Computed values

| Crystal | Symmetry | System | Functional | Remark | Result |
|---|---|---|---|---|---|
| O8Sn3V2 | C2, #5 | 2D sheet, thickness 1 layer | rev-vdW-DF2 | - | average nearest-neighbor distance ⟨d_NN⟩ 1.824 Å; thickness excluding van der Waals radii 4.943 Å; lattice parameter a 6.431 Å; b-axis length 9.711 Å |
| S3Sb4Te3 | - | Br_Te (site 1 of 3) in a sheet, 1/6 substitution | RPBE | doubtful | M_tot per cell 0.311 μB; largest atomic spin magnetic moment 0.040 μB |
| wurtzite AlAs(10-10) surface | P63mc, #186 | 6.9 Å thick film | r²SCAN | - | surface energy 0.7 J m⁻² |
| CrNaSe2(11-20) surface | R-3m, #166 | 7.3 Å thick film | r²SCAN | - | magnetization M 0.8 μB per atom |
| monoclinic HNaO(010) surface | P21/m, #11 | 6.8 Å thick film | GGA-PBEsol | - | surface energy 0.4 J m⁻² |
| K2La2O12SnZr3 | I4mm, #107 | - | SevenNet-0 (machine-learned potential) | - | atomic volume 14 Å³/atom |
| L12 AuPd3 | - | neutral V_Pd, 32 atoms per supercell | r²SCAN | doubtful | density of electronic states g(E) within roughly 0.4 eV on either side of the Fermi level 1.092 states/eV per atom |
| ZrPI | - | Te substituting for I in a sheet, 6.25% Te | r2SCAN+rVV10 | doubtful | WF 6.7 eV |
| S2Se3Te3Zr4 | P3m1, #156 | neutral V_Se (site 3 of 3), 48 atoms per supercell | LDA | doubtful | M_tot per cell 0.269 μB; largest atomic spin magnetic moment 0.021 μB |
| Pt2S6Sn | - | As_S (next to 1 Pt and 2 Sn) in a sheet, 1/18 substitution | GGA-PBEsol | doubtful | M_tot per cell 0.333 μB; largest atomic spin magnetic moment 0.070 μB |
| GeNi2PtTi2 | Pmn21, #31 | - | r²SCAN | doubtful: it includes the strain energy of another functional's geometry | formation energy per atom -0.6 eV per atom |
| beta-F2Sn(001) surface | - | 12.4 Å thick film | GGA-PBEsol | doubtful: the cells may differ in a second way, such as a distortion that only some of them made, so their differences needn't come from the stated change | CBM depth below vacuum 2.3 eV |